{"formula": "Ru2Si", "sg": "Pnma", "case": "off-center O on Ru's site, the 4c Ru site whose nearest neighbor is Si at 2.44 Å", "xc": "RPBE", "remark": "not checked against measurements", "relative formation energy of O (most stable site = 0) under extreme Ru-rich conditions, at which a native defect forms at no energy cost [eV]": 0.56, "relative formation energy of O (most stable site = 0) under extreme Si-rich conditions, at which a native defect forms at no energy cost [eV]": 0.14, "ΔEf relative to the most stable O site (midpoint chemical potentials) [eV]": 0.24}